Formula; Symmetry; System; Functional; Remark; Result
Cu2 In1 Ni1; #63; -; r²SCAN; doubtful: two programs disagree under PBEsol; "reflectance at 589 nm 57.99 %; extinction coefficient at 589 nm 3.400"
ordered Hf0.25Zr0.75O2; #121; neutral Hf self-interstitial, 24 atoms/cell; PBEsol; doubtful: two programs disagree under PBEsol; "reflectance at 589 nm 40.47 %; extinction coefficient at 589 nm 2.135"
ordered Li2RhAl0.5Ga0.5; #115; -; optB88-vdW; -; "reflectance at 589 nm 67.27 %; refractive index at 589 nm 1.716; extinction coefficient at 193 nm 1.001"
ordered Ni4Zn0.5Hg2.5Ge; #38; -; r²SCAN; -; "reflectance at 589 nm 47.23 %; refractive index at 589 nm 2.444; extinction coefficient at 589 nm 2.582; refractive index at 193 nm 1.203; extinction coefficient at 193 nm 2.274"
Ir1 Pb2 Sn2; #30; -; PBEsol; -; "reflectance at 589 nm 62.97 %; refractive index at 193 nm 0.742; extinction coefficient at 193 nm 2.281"
BaIn2O4; P21/m; -; G0W0+BSE; -; "reflectance at 589 nm 11.54 %; refractive index at 589 nm 2.029"
S5 Sn1 Sr4; #87; -; PBEsol; doubtful; "reflectance at 589 nm 15.18 %; refractive index at 589 nm 2.276; extinction coefficient at 589 nm 0.003"
Ga1 In2 N3; #157; neutral N-site vacancy (next to 1 Ga and 3 In), 36 atoms/cell; r²SCAN; -; "reflectance at 589 nm 21.23 %; refractive index at 589 nm 2.673; extinction coefficient at 589 nm 0.286; refractive index at 193 nm 2.081"